Simulation summary

Task: estimate the LDA result for Al₄B₄N₄As₃P [#187].
Answer: enthalpy of mixing ΔH_mix from the P6̄m2 end members AlBNAs and AlBNP -3.450 meV per atom